First-principles data

Q: What does SevenNet-l3i5 (machine-learned potential) give for Sb (P63/mmc, hexagonal)?
A: The structural energy difference relative to the R-3m form is 283.5 meV per atom.

Q: What does r²SCAN give for Ni3Fe (I4/mmm, tetragonal) (remark: doubtful: it includes the strain energy of another functional's geometry)?
A: The structural energy difference relative to the R-3m form is -89.20 meV per atom.